Computed values

In experiments on unstrained Ir (Fm-3m), the resistivity is 5.3 μΩ cm (293 K). In experiments on unstrained Ir (cubic, Fm-3m), the resistivity is 4.7 μΩ cm (273 K). In experiments on unstrained Ir (fcc, Fm-3m), the electron–phonon coupling constant is 0.35.
Task: estimate the DFT (r2SCAN) result for fcc Ir (space group Fm-3m) (+1.5% biaxial strain in the (001) plane).
Answer: phonon-limited in-plane resistivity ρab at 300 K 5.263 μΩ·cm, c-axis resistivity due to electron-phonon scattering at 300 K 5.454 μΩ·cm, λ 0.465 and electron mean free path λ (300 K) 7.622 nm